[r2SCAN+rVV10 with HSE06 band edges] cubic MnO(100) grown on orthorhombic RbO(001): Ev(film) - Ev(substrate) = -2.08 eV, Ec(film) - Ec(substrate) = -2.57 eV
[r2SCAN+rVV10] rhombohedral KNdS2(0001)/hexagonal MoTe2(0001) interface, fit 2: separation work = 0.214 J/m², d_min (film–substrate) = 3.46 angstrom, interface dipole (ID) = -1.89 eV
[r2SCAN+rVV10] Li4Hg3Sb (I4/mmm): formation energy per atom = -0.4 eV atom⁻¹
[r2SCAN+rVV10] tetragonal Ga2AsP(001) [zincblende (100)]/tetragonal Cu2ZnSnS4(001) interface, fit 2: separation work = 2.25 J/m², d_min (film–substrate) = 2.22 angstrom, interface dipole (ID) = 0.153 eV